First-principles data

We ran HSE06 hybrid DFT on the Na_Mg–V_Mg pair in rock-salt magnesium oxide (charge +1, spin 2, about C2v symmetry, nucleus: Na with 6 O at 2.21 to 2.25 Å, part of the defect, 2.25 Å from the atom with the most spin) (remark: the isotropic part lacks core polarization) and found that its isotropic ²³Na HFCC is -1.87 MHz and its ²³Na axial hyperfine parameter b (with A∥ = a + 2b) is -0.37 MHz.